With a dielectric-dependent hybrid + SOC, we obtain for the YGa$_{0.75}$Lu$_{0.25}$O$_3$/La$_{0.5}$Y$_{0.5}$ScO$_3$ interface, pseudomorphic on SrTiO$_3$(001) a calculated first layer's gap of 6.089 eV and a calculated second layer's gap of 6.366 eV.